Calculated properties

Formula  Symmetry  Theory  Formation energy [eV per atom]
Na2PtTe2  Cmc21  r2SCAN+rVV10  -0.79
MgCo2Si  P4/mmm  r2SCAN meta-GGA  -0.21